First-principles data

[PBE+D3(BJ)] WS2 (tungsten sulfide), two-dimensional (2D) nanosheet, two monolayers in the same orientation, sulfur above tungsten (remark: doubtful): electron affinity = 3.88 eV
[SCAN] InGaS2 (indium gallium sulfide), two-dimensional (2D) nanosheet, two monolayers in the same orientation, sulfur above gallium (remark: doubtful): electron affinity = 4.16 eV
[r2SCAN+D3(BJ)] InGaTe2 (indium gallium telluride), two-dimensional (2D) nanosheet, bilayer, 180° twist, Te above a hollow site (remark: doubtful): electron affinity = 3.88 eV
[optB88-vdW] Sb2Se3, two-dimensional (2D) nanosheet, two monolayers in the same orientation, selenium above antimony: electron affinity = 5.14 eV
[HSE06@PBE] InS (indium sulfide), two-dimensional (2D) nanosheet, bilayer, one layer rotated by 180°, S directly above In: electron affinity = 4.43 eV
[DFT-HSE06] Bi2Se3 (bismuth selenide), two-dimensional (2D) nanosheet: electron affinity = 4.86 eV
[DFT (LDA)] Ga2SeS, two-dimensional (2D) nanosheet (remark: doubtful): electron affinity = 4.13 eV
[DFT-HSE06] PtSSe, two-dimensional (2D) nanosheet, two monolayers in the same orientation, sulfur above selenium (remark: doubtful): electron affinity = 3.99 eV